First-principles data

When Pt₃PdMg₂Si₄ (space group P4̄m2) is calculated with r2SCAN, the density of states at the Fermi level with spin-orbit coupling is 0.42 per eV per atom.